## Mo substituting for Ni at the Σ3 (112)[1-10] symmetric tilt grain boundary in CsCl-type NiAl, 1.24 solute atoms per nm²
r2SCAN meta-GGA results
minimum Mo-Al distance: 2.51 Å
minimum Mo-Ni distance: 2.83 Å
Bader charge on the molybdenum solute: -2.52 e
expansion normal to the boundary relative to the clean boundary: 0.05 Å

## θ-CuAl2 (101)[010] symmetric tilt grain boundary with Mo replacing Al, 4.34 solute atoms per nm²
r2SCAN meta-GGA results
remark: a lower structure of the clean boundary exists; the solute changed the boundary's structure
minimum Mo-Al distance: 2.58 Å
minimum Mo-Cu distance: 2.87 Å
expansion normal to the boundary relative to the clean boundary: -0.07 Å